{"formula": "Cu", "sg": "Fm-3m", "case": "substitutional-interstitial Co-B pair (Co on the Cu site), 108-site supercell", "xc": "RPBE on rescaled r2SCAN geometries", "remark": "not checked against measurements; the lone B has another site of nearly the same energy; the functionals find different magnetic states; only an order of magnitude, with no vibrational entropy", "log₁₀ Keq for the pairing reaction X + Y ⇌ XY at 100 °C (dilute limit, concentrations normalized per host atom)": 10.0, "log₁₀ Keq for the pairing reaction X + Y ⇌ XY at 400 °C (dilute limit, concentrations normalized per host atom)": 5.9}